When Fe<sub>7</sub>Ni (C2/m) (-1% biaxial strain in the (001) plane) is calculated with LDA, the unit cell dimension a is 9.020 angstrom, the cell parameter along the b axis is 7.720 angstrom, the unit cell dimension c is 2.388 angstrom, the density ρ is 9.104 g/cm^3, the average nearest-neighbor distance is 2.356 angstrom and the distance from nickel to the closest atom in its first coordination shell is 2.380 angstrom. We ran GGA-PBEsol on Fe<sub>2</sub>BiTiO<sub>6</sub> (R3, rhombohedral) (+3% biaxial strain in the (0001) plane) and found that its unit cell dimension a is 5.428 angstrom, its unit cell dimension c is 13.53 angstrom, its density ρ is 6.704 g/cm^3, its average nearest-neighbor distance is 2.008 angstrom, its distance from titanium to the closest atom in its first coordination shell is 1.960 angstrom and its maximum distance from Ti to its first-shell neighbors is 2.055 angstrom. We ran GGA-PBEsol on Nb6CN2 (P312) and found that its unit cell dimension a is 5.300 angstrom, its unit cell dimension c is 4.929 angstrom, its density ρ is 8.274 g/cm^3 and its average nearest-neighbor distance is 2.151 angstrom. When BaSrIrO<sub>4</sub> (I4mm) is calculated with GGA-PBEsol, the unit cell dimension a is 3.945 angstrom, the unit cell dimension c is 12.89 angstrom, the density ρ is 7.965 g/cm^3 and the average nearest-neighbor distance is 2.152 angstrom.